Calculated properties

1. pristine (100) surface of TiN, reaction [C6H18NSi2]* + Ru(EtCp)2 → EtCp* + [C6H18NSi2]Ru(EtCp) (Ru(EtCp)2 = bis(ethylcyclopentadienyl)ruthenium) at a full inhibitor layer of hexamethyldisilazane (bound by SiMe3(NHSiMe3) → Si2C6H18N* + ½ H2; 1.7 per nm²), 1.78 nm² of surface per supercell: optB88-vdW//r2SCAN+rVV10 (remark: not checked against measurements; from a constrained structure, not a true saddle; its electronic state is in doubt) TS energy relative to separated reactants 5.13 eV, activation barrier from the adsorbed state 6.37 eV
2. borophosphosilicate glass (Si28B6P4O75, B:P:Si = 3:2:14), reaction Si-O + H2 → Si-H + H-O of one molecule with one Si-O bond, one bond chosen as representative, 1.62 Å long, coordination 4 O at the attacked Si and 2 Si at the leaving O, angle at that O 136°: r2SCAN on r2SCAN+rVV10 geometries (remark: barely checked against measurements; the glass is a bond-switching model; probably about 0.2 eV too low, to judge by coupled cluster on molecules) TS energy (relative to the isolated molecule and bare glass) 2.64 eV, activation energy Ea from the lowest-energy pre-reaction state at the bond 2.36 eV
3. bare Mo(110) surface, reaction [C6H5N]H* + SiH2(NEt2)2 → [C6H5N]SiH2(NEt2)* + HNEt2 (SiH2(NEt2)2 = bis(diethylamino)silane) at a full inhibitor layer of aniline (bound by aniline → C6H6N* + ½ H2; 2.6 per nm²), 1.54 nm² of surface per supercell: rev-vdW-DF2//r2SCAN+rVV10 (remark: not checked against measurements; an unconfirmed saddle) TS energy relative to separated reactants 0.92 eV, activation barrier from the adsorbed state 1.60 eV
4. a-Si3N4 surface bearing 4.3 NH2 groups and 4.3 NH groups per nm², reaction [C2H3O2]* + Ru(EtCp)2 → EtCp* + [C2H3O2]Ru(EtCp) (Ru(EtCp)2 = bis(ethylcyclopentadienyl)ruthenium) at a full inhibitor layer of acetic acid (bound by AcOH + NH2* → C2H3O2* + NH3; 4.3 per nm²), less one molecule per cell,, 1.16 nm² of surface per supercell: optB88-vdW//r2SCAN+rVV10 (remark: not checked against measurements; from a constrained structure, not a true saddle; its edge-sharing tetrahedra may be unusually reactive; one patch of a glass that a learned potential made; the slab has a lower form) TS energy relative to separated reactants 3.99 eV, activation barrier from the adsorbed state 5.14 eV